PBEsol on HSE06 geometries gives Sb on Si's site next to Zn on Si's site in diamond cubic Si [Fd-3m] (charge 0, spin 1/2, about Cs symmetry, nucleus: Si with 4 Si at 2.35 to 2.36 Å, 3.79 Å from the atom with the most spin, mean of 2 alike, the lower in isotropic coupling's size of 2 such) (remark: probably depends on the cell's size) a net spin on the atom (in its Voronoi cell) of 0.013 electrons.